Y-Ni-Al compound YNi2Al3 (P6/mmm) | DFT-PBEsol | volume 15.5 Å³ per atom
cesium lanthanum zirconium selenide (CsLaZr2Se6) (P-6m2) | DFT-PBEsol | volume 26.4 Å³ per atom